Simulation summary

OsTlCl6 (#166)
functional: DFT (PBEsol)
calculated widest gap near the Fermi level: 0.511 eV
calculated gap between filled and empty levels: 0.511 eV

Fe5Si (#164)
functional: PBEsol+SOC
density of states within about 0.2 eV of the Fermi level: 0.792 states/eV per atom
largest spin moment on one atom: 2.326 μB
largest orbital moment on one atom, in size: 0.044 μB

Pb4Cd3S5Te2 (#8)
functional: DFT (r2SCAN)
lattice constant a: 18.35 Å
lattice constant b: 4.199 Å
lattice constant c: 10.24 Å
β of the conventional cell: 111.9 °

Ni8Si (I4/mmm), Zn substituting for Ni (next to 11 Ni and 1 Si), 1 in 24
functional: DFT (PBEsol)
lattice constant a: 7.356 Å
lattice constant c: 3.468 Å
mean distance from the doped site to its 12 nearest neighbours: 2.472 Å
change in volume per atom: 0.785 %

LaPtGe3 (#10)
functional: hybrid DFT (HSE06)
density of states within about 0.4 eV of the Fermi level: 0.257 states/eV per atom

Ir5Rh4Co (#123), (110) face, 7.6 Å thick film
functional: DFT (PBEsol)
work function: 5.41 eV

WMoSTe3 (#8), arsenic dopant on a tellurium site (As_Te) (site 1 of 3), 1-in-12 replacement
functional: r2SCAN+rVV10
lattice constant a: 6.882 Å
lattice constant b: 27.32 Å
lattice constant c: 3.440 Å
mean distance from the doped site to its 3 nearest neighbours: 2.551 Å
change in volume per atom: -2.222 %

Ti6NbMoCo4 (I4/mmm)
functional: DFT (r2SCAN)
volume: 14.1 Å³/atom

Sc3GaAl2N6 (#8), oxygen dopant on a nitrogen site (O_N) (next to 3 Al and 1 Sc), doped with 16.7% oxygen
functional: r2SCAN+rVV10
calculated widest gap near the Fermi level: 2.175 eV
calculated gap between filled and empty levels: 0.000 eV

Sc2HfN3 (#164), neutral scandium vacancy (V_Sc), 24-site supercell
functional: DFT (PBEsol)
density of states within about 0.4 eV of the Fermi level: 0.099 states/eV per atom

NbW3S3Se5 (#156)
functional: MS-PBEl
density of states within about 0.4 eV of the Fermi level: 0.257 states/eV per atom

Ba3Sr2Al5Sn (P-6m2), neutral Sr vacancy, 33-atom cell, from the pure elements
functional: SevenNet-0 (machine-learned potential)
formation energy: 1.04 eV